wurtzite AlN in P63mc, defect pair of B on the Al site and Ga on the Al site, charge +1, spin 1/2, about C1 symmetry, nucleus: N with 4 Al at 1.87 to 1.90 Å, 2.9 Å from the atom with the most spin, the lower in isotropic coupling's size of 2 such | PBEsol on HSE06 geometries | isotropic ¹⁴N hfcc 2.48 MHz | ¹⁴N dipolar HFCC A_dip (A∥ = A_iso + 2A_dip) 2.92 MHz | C_Q(¹⁴N) 0.23 MHz | spin-up minus spin-down electron count in the atom's Voronoi cell 0.054 electrons